At the HSE06 level, an O–vacancy defect pair (O_C–Vac_Si) in 4H-SiC (4H polytype, charge 0, spin 1, on the hexagonal site of C and the quasi-cubic site of Si, about Cs symmetry, nucleus: Si with 4 C at 1.84 to 1.90 Å, 1.84 Å from the atom with the most spin, mean of 2 alike) (remark: the isotropic part lacks core polarization) shows a ²⁹Si principal hyperfine coupling constant (smallest in magnitude) of 10.4 MHz, a ²⁹Si principal hyperfine coupling constant (intermediate in magnitude) of 12.4 MHz and a largest-magnitude principal component of A(²⁹Si) of 13.1 MHz.
According to HSE06, a Si–O defect pair (Si_N–O_i) in β-Si3N4 (charge 0, spin 1/2, on the N site with 3 Si at a mean 1.74 Å, about C1 symmetry, nucleus: Si with 1 O at 1.65 Å and 3 N at 1.70 to 1.81 Å, 2.64 Å from the atom with the most spin) (remark: this charge is never the stable one; the isotropic part lacks core polarization) has a ²⁹Si principal hyperfine coupling constant (smallest in magnitude) of 0.35 MHz, a ²⁹Si principal hyperfine coupling constant (intermediate in magnitude) of 7.93 MHz and a largest-magnitude principal component of A(²⁹Si) of 8.43 MHz.
According to HSE06, a C–vacancy defect pair (C_Si–Vac_Si) in quartz (SiO2) (P3221, no. 154) (charge -3, spin 1/2, about C1 symmetry, nucleus: Si with 4 O at 1.60 to 1.62 Å, part of the defect, 4.0 Å from the atom with the most spin) (remark: HSE06, which gave the structure, may spread the hole too far; the isotropic part lacks core polarization) has a ²⁹Si principal hyperfine coupling constant (smallest in magnitude) of 0.20 MHz, a ²⁹Si principal hyperfine coupling constant (intermediate in magnitude) of 0.28 MHz and a largest-magnitude principal component of A(²⁹Si) of -0.39 MHz.
According to HSE06, a Ga–Zn defect pair (Ga_Si–Zn_Si) in Si (charge 0, spin 1/2, about Cs symmetry, nucleus: Si with 3 Si at 2.32 to 2.36 Å and 1 Zn at 2.39 Å, with the most spin, mean of 2 alike) (remark: probably depends on the cell's size; the isotropic part lacks core polarization) has a ²⁹Si principal hyperfine coupling constant (smallest in magnitude) of -21.6 MHz, a ²⁹Si principal hyperfine coupling constant (intermediate in magnitude) of -22.5 MHz and a largest-magnitude principal component of A(²⁹Si) of -80.6 MHz.
At the HSE06 level, a Si–vacancy defect pair (Si_Hf–Vac_O) in m-HfO2 (charge -1, spin 1/2, on the O site with 3 Hf at a mean 2.08 Å, about C1 symmetry, nucleus: Si with 2 O at 1.70 to 1.74 Å and 1 Hf at 2.75 Å, part of the defect and with the most spin) (remark: the isotropic part lacks core polarization) shows a ²⁹Si principal hyperfine coupling constant (smallest in magnitude) of -723 MHz, a ²⁹Si principal hyperfine coupling constant (intermediate in magnitude) of -733 MHz and a largest-magnitude principal component of A(²⁹Si) of -919 MHz.
At the HSE06 level, a vacancy of Si in Si2N2O (Cmc21) (charge -1, spin 1/2, about C1 symmetry, nucleus: Si with 2 O at 1.66 to 1.81 Å and 3 N at 1.81 to 2.01 Å, part of the defect, 3.55 Å from the atom with the most spin) (remark: this charge is never the stable one; the isotropic part lacks core polarization) shows a ²⁹Si principal hyperfine coupling constant (smallest in magnitude) of -0.26 MHz, a ²⁹Si principal hyperfine coupling constant (intermediate in magnitude) of 0.62 MHz and a largest-magnitude principal component of A(²⁹Si) of 0.71 MHz.
At the HSE06 level, interstitial F (F_i) in zincblende Si0.5Ge0.5 (an ordered alloy, charge 0, spin 1/2, about Cs symmetry, nucleus: Si with 4 Ge at 2.36 to 2.40 Å, 2.36 Å from the atom with the most spin, mean of 3 alike) (remark: this charge is never the stable one; the isotropic part lacks core polarization) shows a ²⁹Si principal hyperfine coupling constant (smallest in magnitude) of -76.3 MHz, a ²⁹Si principal hyperfine coupling constant (intermediate in magnitude) of -77.0 MHz and a largest-magnitude principal component of A(²⁹Si) of -85.3 MHz.